Calculated properties

| Compound | Space group | System | expt. | Method | Remark | Result |
|---|---|---|---|---|---|---|
| Fe₈Co₇Ni | No. 123 | -2% biaxial strain in the (001) plane | - | GGA-PBE | - | D(E) averaged from about 0.4 eV below to about 0.4 eV above EF 0.827 states/eV per atom; spin polarization near EF -60.30 %; highest spin moment of any atom 2.795 μB; average in-plane stress (tensile positive) -3.159 GPa |
| Mo₂S₂SeTe | No. 156 | -1% uniaxial strain along [11-20] | - | PBE+D3(BJ) | - | elastic strain energy 1.264 meV/atom; σ (uniaxial, tension positive) -1.940 GPa |
| Li₂BiSbO₆ | No. 146 | on the lattice of Li2BiAsO6 | - | GGA-PBEsol | - | mean NN distance 1.995 Å; Sb-site bond length averaged over the 6 nearest neighbours 1.996 Å |
| TaSSe | P-6m2 | - | TaSSe (phase not stated): band gap 0 eV (a metal, no gap) | HSE | - | calculated E_gap 0.00 eV |
| Cs₂Sn₂Cl₃Br₃ | No. 115 | - | - | GGA-PBEsol | - | direction-averaged hole mass mh (harmonic mean) 0.039 m₀ |
| PtPdNi₂Ge₄ | No. 6 | -1% biaxial strain in the (001) plane | - | WC | doubtful: the average over energy may be far from the value at the Fermi level itself, and can even change the other way | D(E) averaged from about 0.2 eV below to about 0.2 eV above EF 0.316 states/eV per atom |
| HfZrO₄ | No. 115 | +3% uniaxial strain along [110], other dimensions held | - | vdW-DF2 | - | elastic strain energy 13.23 meV/atom; σ (uniaxial, tension positive) 11.42 GPa |
| VNiSi | No. 216 | on the lattice of TaNiSi | - | GGA-PBEsol | - | bulk modulus B 113 GPa |
| Hf₃WO₈ | No. 65 | -1.5% biaxial strain in the (001) plane | - | GGA-PBE | - | calculated E_gap 0.00 eV |
| Zn₂Cu | No. 227 | - | - | RPBE | - | D(E) averaged from about 0.2 eV below to about 0.2 eV above EF 0.220 states/eV per atom |
| HfSSe | No. 156 | - | - | PBE0 | - | calculated smallest direct gap 3.078 eV |
| bct Sn | No. 139 | started as Immm | bulk modulus 56.65 GPa (body-centered tetragonal, high-pressure phase, extrapolated to zero pressure, diamond anvil XRD) | r²SCAN | - | bulk modulus B 50 GPa |
| Co₃Ir₂Si₁₀ | No. 166 | - | - | GGA-PBEsol | - | bulk modulus B 190 GPa |
| zinc-blende SiGe | - | -2.25% biaxial strain in the (001) plane | - | GGA-PBEsol | doubtful | elastic strain energy 10.74 meV/atom |
| ScIn7N8 | C2/m | -2% uniaxial strain along [001] | - | GGA-PBE | - | elastic strain energy 4.259 meV/atom; σ (uniaxial, tension positive) -5.220 GPa |
| Cs₂HgBiCl₆ | No. 123 | - | - | GGA-PBEsol | - | ρ_calc 4.439 g/cm³; mean NN distance 2.885 Å; lattice parameter a 5.430 Å; length of lattice vector c 11.26 Å; Hg-site bond length averaged over the 6 nearest neighbours 2.793 Å |